Computed values

monoclinic Sn2Ag3GeTe6 in C2/m, monoclinic was studied in r²SCAN+rVV10, where its formation enthalpy equals -0.2 eV per atom.